We ran LAK ΔSCF on r2SCAN geometries on an In atom (neighbours O at 2.03, 2.10, 2.10, 2.29 and 2.36 Å; nearest metal Zn at 3.08 Å; 2.25 Å from the defect) at an O vacancy (charge +2; the missing O was bonded to 1 In and 1 Ga; nearest metals In at 2.3 Å, Zn at 2.9 Å, Ga at 3.1 Å, In at 3.2 Å and In at 3.3 Å) in amorphous InGaZnO4 cooled from the melt at 3 K/ps (remark: not checked against measurements; a learned potential made the glass; includes a lasting rearrangement of the glass; without the cell's charged background, about 0.2 eV higher per unit of positive charge) and found that its core-electron binding energy shift ΔCEBE of In 3d from the In mean in the defect-free film is 0.66 eV.

We ran r2SCAN + one-dimensional multiphonon theory with HSE06 coupling on V_O–S_O in m-hafnia (O sites with 3 Hf ligands, mean bond length 2.08 Å, and 3 Hf ligands, mean bond length 2.08 Å, net spin moment 1 μB when the charge is +1 and 0 μB when it is 0, metastable geometry at charge 0) (remark: other routes probably dominate; depends on where the coupling is taken; such values missed their lab check badly, and real capture can be far faster) and found that its direct non-radiative multiphonon capture cross-section for electrons at 300 K, defect initially in charge state +1 is 9e-18 cm².